First-principles data

vanadium at the [1-10] tilt Σ11 (113) symmetric coincidence-site-lattice grain boundary in FCC Cu, Γ = 1/0.85 atoms/nm² by GGA-PBEsol (remark: the same calculation in r2SCAN missed its lab check) → segregation energy from a substitutional site in bulk Cu (negative if bound) (most stable site) -0.08 eV